Calculated properties

| Crystal | Space group | Case | Method | Remark | Result |
|---|---|---|---|---|---|
| NiCo3O8 | R-3m | neutral O vacancy defect (Vac_{O}) (next to 2 Co and 1 Ni), simulation box of 24 atoms | r2SCAN+rVV10 | - | mean outward shift of the defect site's first shell of neighbours 0.052 Å |
| MnTiTe4 | P-3m1 | neutral Mn vacancy defect (Vac_{Mn}), simulation box of 24 atoms | r2SCAN+rVV10 | - | mean outward shift of the defect site's first shell of neighbours 0.000 Å; largest shift of a host atom 0.074 Å |
| AgRh4La2As3 | P-4m2 | neutral Rh vacancy defect (Vac_{Rh}) (site 1 of 3), simulation box of 30 atoms | DFT (r2SCAN) | - | mean outward shift of the defect site's first shell of neighbours -0.079 Å; largest shift of a host atom 0.155 Å |
| InAlSb2 | R3m | neutral Sb vacancy (next to 1 Al and 3 In), 32-atom cell | DFT (r2SCAN) | - | mean outward shift of the defect site's first shell of neighbours -0.229 Å; largest shift of a host atom 0.379 Å |
| InCu2Se2S | Cc | neutral S on the Se site (S_{Se}) (next to 2 Cu and 2 In), simulation box of 36 atoms | DFT (r2SCAN) | - | mean outward shift of the defect site's first shell of neighbours -0.099 Å; largest shift of a host atom 0.136 Å |
| Mg3YPd4 | P4/mmm | neutral Y vacancy, 32-atom cell | DFT (r2SCAN) | - | mean outward shift of the defect site's first shell of neighbours -0.080 Å; largest shift of a host atom 0.148 Å |
| AuK2Sb | Cmcm | neutral Au on the K site (Au_{K}), simulation box of 32 atoms | DFT (r2SCAN) | - | mean outward shift of the defect site's first shell of neighbours -0.114 Å; largest shift of a host atom 1.348 Å |
| ZnNi2Ca2 | Immm | neutral Ca on the Zn site (Ca_{Zn}), simulation box of 40 atoms | DFT (r2SCAN) | - | mean outward shift of the defect site's first shell of neighbours 0.252 Å; largest shift of a host atom 0.273 Å |
| ZnCuPtY3Mg3 | P3 | neutral Pt on the Mg site (Pt_{Mg}), simulation box of 27 atoms | DFT (r2SCAN) | - | mean outward shift of the defect site's first shell of neighbours -0.074 Å; largest shift of a host atom 0.185 Å |
| GaBa6Sb2 | P31m | neutral Sb vacancy defect (Vac_{Sb}), simulation box of 27 atoms | DFT (r2SCAN) | - | mean outward shift of the defect site's first shell of neighbours 0.051 Å; largest shift of a host atom 0.231 Å |
| ordered In0.25Ga0.75N | R3m | neutral In on the Ga site (In_{Ga}) (site 2 of 3), simulation box of 32 atoms | hybrid DFT (HSE06) | - | mean outward shift of the defect site's first shell of neighbours 0.133 Å; largest shift of a host atom 0.183 Å |
| Mo3Ta3Hf2C8 | P1 | neutral Mo vacancy defect (Vac_{Mo}) (site 1 of 3), simulation box of 32 atoms | DFT (r2SCAN) | - | mean outward shift of the defect site's first shell of neighbours 0.011 Å |
| Ag3MgBa3 | P-1 | neutral Mg vacancy defect (Vac_{Mg}), simulation box of 28 atoms | DFT (r2SCAN) | - | mean outward shift of the defect site's first shell of neighbours 0.161 Å; largest shift of a host atom 0.333 Å |
| WVNb | Imma | neutral W vacancy defect (Va_{W}), simulation box of 36 atoms | DFT (r2SCAN) | - | mean outward shift of the defect site's first shell of neighbours -0.146 Å; largest shift of a host atom 0.170 Å |
| LaRhAl11 | P-1 | neutral La-on-Al antisite (next to 12 Al, 1 La and 1 Rh), 26-atom cell | DFT (r2SCAN) | - | mean outward shift of the defect site's first shell of neighbours 0.117 Å; largest shift of a host atom 0.525 Å |
| Al2InSb3 | Pm | neutral In vacancy defect (Vac_{In}) (site 1 of 2), simulation box of 24 atoms | DFT (r2SCAN) | - | mean outward shift of the defect site's first shell of neighbours -0.155 Å; largest shift of a host atom 0.408 Å |
| CuRh3Ti2 | P-3m1 | neutral Cu vacancy defect (Vac_{Cu}), simulation box of 36 atoms | DFT (r2SCAN) | - | mean outward shift of the defect site's first shell of neighbours -0.025 Å; largest shift of a host atom 0.098 Å |
| Al2InBAs4 | R3m | neutral As on the Al site (As_{Al}) (site 2 of 2), simulation box of 32 atoms | DFT (r2SCAN) | - | mean outward shift of the defect site's first shell of neighbours 0.122 Å; largest shift of a host atom 0.144 Å |
| Bi2YbO4I | P4/mmm | neutral Bi vacancy defect (Vac_{Bi}), simulation box of 32 atoms | DFT (r2SCAN) | - | mean outward shift of the defect site's first shell of neighbours 0.315 Å; largest shift of a host atom 0.321 Å |
| ordered Mg7In0.5Ga0.5 | P4/mmm | neutral Mg vacancy defect (Vac_{Mg}) (site 3 of 5), simulation box of 64 atoms | DFT (r2SCAN) | - | mean outward shift of the defect site's first shell of neighbours -0.049 Å; largest shift of a host atom 0.166 Å |
| RuCuZn2 | P4/mmm | neutral Cu vacancy, 32-atom cell | DFT (r2SCAN) | - | mean outward shift of the defect site's first shell of neighbours -0.028 Å; largest shift of a host atom 0.075 Å |
| scheelite-type potassium perrhenate | - | neutral Re vacancy defect (Vac_{Re}), simulation box of 24 atoms | DFT (r2SCAN) | - | mean outward shift of the defect site's first shell of neighbours -0.440 Å; largest shift of a host atom 1.216 Å |
| AgKCl3 | C2/c | neutral Cl vacancy defect (Vac_{Cl}) (2-fold site), simulation box of 30 atoms | DFT (r2SCAN) | - | mean outward shift of the defect site's first shell of neighbours -0.046 Å; largest shift of a host atom 0.357 Å |
| Y8As3Te4Se | R-3m | neutral Y vacancy defect (Vac_{Y}) (next to 3 As and 3 Te), simulation box of 32 atoms | DFT (r2SCAN) | - | mean outward shift of the defect site's first shell of neighbours -0.009 Å; largest shift of a host atom 0.100 Å |
| TaHf4Se5Te5 | P3m1 | neutral Te vacancy defect (Vac_{Te}) (site 3 of 5), simulation box of 45 atoms | r2SCAN+D3(BJ) | - | mean outward shift of the defect site's first shell of neighbours 0.279 Å |
| PdPt6Ru | P4/mmm | neutral Pt vacancy defect (Vac_{Pt}) (next to 2 Pd, 8 Pt and 2 Ru), simulation box of 32 atoms | DFT (r2SCAN) | - | mean outward shift of the defect site's first shell of neighbours -0.065 Å; largest shift of a host atom 0.110 Å |
| Sn5La8Te | I-4 | neutral Sn vacancy defect (Vac_{Sn}) (site 2 of 2), simulation box of 28 atoms | DFT (r2SCAN) | - | mean outward shift of the defect site's first shell of neighbours 0.059 Å; largest shift of a host atom 0.155 Å |
| Al6AuBa | P4/mmm | neutral Ba on the Al site (Ba_{Al}) (5-fold site), simulation box of 32 atoms | DFT (r2SCAN) | - | mean outward shift of the defect site's first shell of neighbours 0.713 Å; largest shift of a host atom 0.930 Å |
| Al7P5As2 | Cm | neutral Al vacancy defect (Vac_{Al}) (site 1 of 7), simulation box of 42 atoms | DFT (r2SCAN) | - | mean outward shift of the defect site's first shell of neighbours 0.047 Å; largest shift of a host atom 0.057 Å |
| Ba3Fe2BiO9 | P-3m1 | neutral Ba vacancy (site 1 of 2), 30-atom cell | DFT (r2SCAN) | doubtful: the cell, or its vacuum, may be too small for this result | mean outward shift of the defect site's first shell of neighbours 0.017 Å |
| Al4PtSi | P4/mmm | neutral Pt on the Al site (Pt_{Al}), simulation box of 24 atoms | DFT (r2SCAN) | - | mean outward shift of the defect site's first shell of neighbours -0.030 Å; largest shift of a host atom 0.166 Å |
| Mg3CdZn2Te6 | Cm | neutral Cd-on-Mg antisite (site 3 of 3), 36-atom cell | DFT (r2SCAN) | - | mean outward shift of the defect site's first shell of neighbours 0.040 Å; largest shift of a host atom 0.041 Å |